Computed values

CaGa6 in Pm-3m; LDA; formation energy from the elements: 0.2 eV per atom